Computed values

beryllium in place of an ruthenium atom in amorphous Ru50Ta50, mean over sites; RPBE on r2SCAN geometries (remark: not checked against measurements; a learned potential made the glass; only 2 sites gave a value); substitution energy relative to bulk Be and bulk Ru: -0.11 eV